First-principles data

5-atom Re cluster on the Pt(111) surface, lowest-energy structure found, unreacted with the surface
functional: r2SCAN+rVV10
remark: this method missed its lab check; the program warned about an electronic state
binding energy per atom against isolated adatoms (positive if bound): 1.18 eV
energy to detach one atom as an isolated adatom: 1.66 eV
energy per atom relative to the bulk metal: 1.57 eV
binding energy per atom against free atoms (positive if bound): 6.39 eV
energy to split into adsorbed clusters of 3 and 2 atoms: 2.36 eV

a 5-atom Co cluster on β-Si3N4(10-10) with 4.5 NH2 and 4.5 NH per nm², lowest form found, unreacted with the surface
functional: rev-vdW-DF2
remark: the same calculation in r2SCAN+rVV10 missed its lab check; may include a change of the surface itself; rests on an intact structure that is metastable against reacting with the surface
binding energy per atom against isolated adatoms (positive if bound): 1.92 eV

a 5-atom Mn cluster on monolayer MoSe2, lowest form found, unreacted with the surface
functional: r2SCAN+rVV10
remark: this method missed its lab check; rests on an intact structure that is metastable against reacting with the surface; its magnetic state differs between methods
binding energy per atom against isolated adatoms (positive if bound): 0.80 eV
energy to detach one atom as an isolated adatom: 1.16 eV
binding energy per atom against free atoms (positive if bound): 1.68 eV
energy to split into adsorbed clusters of 3 and 2 atoms: 1.65 eV

5-atom Al cluster on the bare TaC(100) surface, lowest-energy structure found, unreacted with the surface
functional: PBEsol
remark: the same calculation in r2SCAN+rVV10 missed its lab check; a larger cell may hold a lower, longer shape
binding energy per atom against isolated adatoms (positive if bound): 0.32 eV
energy to detach one atom as an isolated adatom: 0.22 eV
energy per atom relative to the bulk metal: 0.11 eV
binding energy per atom against free atoms (positive if bound): 3.70 eV
energy to split into adsorbed clusters of 3 and 2 atoms: 0.23 eV

Nb_3/ZnO(10-10) (wurtzite, bare surface), lowest-energy structure found, unreacted with the surface
functional: rev-vdW-DF2
remark: the same calculation in r2SCAN+rVV10 missed its lab check; rests on an intact structure that is metastable against reacting with the surface; the flat form isn't level
binding energy per atom against isolated adatoms (positive if bound): 1.41 eV
energy per atom relative to the bulk metal: 1.92 eV

Ag_3 on clean C54 TiSi2(001), putative ground state, reactive adsorption included
functional: r2SCAN+rVV10
remark: this method missed its lab check; may include a change of the surface itself; it reacts with the surface, and a lower structure may well be missing; the thin slab distorts; the surface is metastable, as it has a lower form
binding energy per atom against isolated adatoms (positive if bound): -0.26 eV
energy per atom relative to the bulk metal: 0.32 eV
binding energy per atom against free atoms (positive if bound): 2.85 eV

Mg_6 on the (101) surface of α-cristobalite SiO2 bearing 4.9 F atoms per nm², lowest-energy structure found, unreacted with the surface
functional: PBEsol
remark: the same calculation in r2SCAN+rVV10 missed its lab check
binding energy per atom against isolated adatoms (positive if bound): 0.47 eV
energy to detach one atom as an isolated adatom: 0.61 eV
energy per atom relative to the bulk metal: 1.19 eV
binding energy per atom against free atoms (positive if bound): 0.52 eV
energy to split into adsorbed clusters of 4 and 2 atoms: 0.95 eV
energy to split into adsorbed clusters of 3 and 3 atoms: 1.53 eV

W_6 cluster on α-Al2O3(0001) hydroxylated with 15.3 bridging OH per nm², lowest-energy structure found, unreacted with the surface
functional: HSE06+D3(BJ)//r2SCAN+rVV10
remark: the same calculation in r2SCAN+rVV10 missed its lab check; the intact adatom is only metastable; rests on an intact structure that is metastable against reacting with the surface
binding energy per atom against isolated adatoms (positive if bound): 3.50 eV

cluster of 6 zinc atoms on an octahedrally coordinated (1T) PtSe2 monolayer, lowest-energy structure found, unreacted with the surface
functional: HSE06+D3(BJ)//r2SCAN+rVV10
remark: the same calculation in r2SCAN+rVV10 missed its lab check; a larger cell may hold a lower, longer shape; the program warned about an electronic state; the flat form isn't level
binding energy per atom against isolated adatoms (positive if bound): 0.34 eV
binding energy per atom against free atoms (positive if bound): 0.66 eV
energy to split into adsorbed clusters of 4 and 2 atoms: 0.70 eV

Sn_5/4H-SiC(0001) with each topmost Si atom capped by one H, lowest-energy structure found, unreacted with the surface
functional: r2SCAN+rVV10
remark: this method missed its lab check
binding energy per atom against isolated adatoms (positive if bound): 2.06 eV
energy to detach one atom as an isolated adatom: 2.72 eV
binding energy per atom against free atoms (positive if bound): 2.57 eV
energy to split into adsorbed clusters of 3 and 2 atoms: 4.04 eV

2-atom Mg cluster on the Ta(110) surface, lowest-energy structure found, unreacted with the surface
functional: r2SCAN+rVV10
remark: this method missed its lab check
binding energy per atom against isolated adatoms (positive if bound): -0.03 eV
energy to detach one atom as an isolated adatom: -0.05 eV
energy per atom relative to the bulk metal: -0.52 eV
binding energy per atom against free atoms (positive if bound): 2.33 eV

6-atom Bi cluster on hydroxylated monoclinic HfO2(-111), with 2.3 terminal OH and 2.3 bridging OH per nm², lowest-energy structure found, unreacted with the surface
functional: r2SCAN+rVV10
remark: this method missed its lab check
binding energy per atom against isolated adatoms (positive if bound): 1.47 eV
energy to detach one atom as an isolated adatom: 1.74 eV
binding energy per atom against free atoms (positive if bound): 2.14 eV
energy to split into adsorbed clusters of 4 and 2 atoms: 0.66 eV
energy to split into adsorbed clusters of 3 and 3 atoms: 1.55 eV

Pt_4/TiO2(110) (rutile, clean surface), lowest-energy structure found, unreacted with the surface
functional: r2SCAN+rVV10
remark: this method missed its lab check; depends on the slab's thickness
binding energy per atom against isolated adatoms (positive if bound): 1.56 eV
energy to detach one atom as an isolated adatom: 2.26 eV
energy per atom relative to the bulk metal: 1.97 eV
binding energy per atom against free atoms (positive if bound): 4.13 eV
energy to split into adsorbed clusters of 2 and 2 atoms: 2.79 eV

Sn_6 on H-terminated Si(100)-(2×1), one H per dimer atom, lowest-energy structure found, unreacted with the surface
functional: HSE06+D3(BJ)//r2SCAN+rVV10
remark: the same calculation in r2SCAN+rVV10 missed its lab check; the intact adatom is only metastable
binding energy per atom against isolated adatoms (positive if bound): 1.62 eV

cluster of 6 iron atoms on an octahedrally coordinated (1T) HfS2 monolayer, lowest-energy structure found, unreacted with the surface
functional: HSE06+D3(BJ)//r2SCAN+rVV10
remark: the same calculation in r2SCAN+rVV10 missed its lab check; rests on an intact structure that is metastable against reacting with the surface
binding energy per atom against isolated adatoms (positive if bound): -0.30 eV
binding energy per atom against free atoms (positive if bound): 2.33 eV
energy to split into adsorbed clusters of 4 and 2 atoms: 0.68 eV

3-atom Ta cluster on the bare ZrN(100) surface, lowest-energy structure found, unreacted with the surface
functional: PBEsol
remark: the same calculation in r2SCAN+rVV10 missed its lab check
binding energy per atom against isolated adatoms (positive if bound): 1.35 eV
energy to detach one atom as an isolated adatom: 1.68 eV
energy per atom relative to the bulk metal: 2.30 eV
binding energy per atom against free atoms (positive if bound): 6.64 eV